vacant O site near the boundary between non-crystalline HfO2 and non-crystalline InGa3Zn2O8, 0.1 Å into the amorphous HfO2 from interface 2
functional: HSE06
remark: one site in one model; a metastable level; this method missed its lab check
+1/0 trap level above the valence band edge of amorphous InGa3Zn2O8: 2.58 eV

vacant O site near the boundary between non-crystalline Al2O3 and non-crystalline InGa3Zn2O8, 2.0 Å into the amorphous Al2O3 from interface 1
functional: r2SCAN
remark: one site in one model; a metastable level in HSE06; the same calculation in HSE06 missed its lab check
+1/0 trap level above the valence band edge of amorphous InGa3Zn2O8: 1.67 eV